At the HSE06-D3//r2SCAN+rVV10 level, trimethylsiloxy-functionalized α-cristobalite SiO$_2$(101) (2.4 OSiMe3 and 2.4 OH per nm²) with adsorbed CH$_3$F (coverage 0.61 per nm², intact) (remark: not checked against measurements; one of several forms of this termination) shows an electronic adsorption energy ΔE$_{ads}$, exothermic negative of -0.37 eV. At the RPBE-D3//r2SCAN+rVV10 level, Zr(NMe2)4 adsorbed on hydroxylated α-Al2O3(0001), with 15.3 bridging OH per nm² (coverage 0.73 per nm², intact) (remark: not checked against measurements) shows an electronic adsorption energy ΔE$_{ads}$, exothermic negative of -1.55 eV. At the RPBE-D3//r2SCAN+rVV10 level, AlCl3 adsorbed on Si(100)-(2×1), with one NH2 and one H on each dimer, and every NH2 on the same side of the row (coverage 0.85 per nm², intact) (remark: not checked against measurements; counts from the monomer, though the vapour can be largely dimers) shows an electronic adsorption energy ΔE$_{ads}$, exothermic negative of -1.93 eV. According to r2SCAN+rVV10, fluorinated m-HfO$_2$(-111) (18.3 F/nm²) with adsorbed AsH$_3$ (coverage 0.76 per nm², intact) (remark: not checked against measurements; the surface is metastable, as it has a lower form; a bond of the surface opens) has an electronic adsorption energy ΔE$_{ads}$, exothermic negative of -0.53 eV.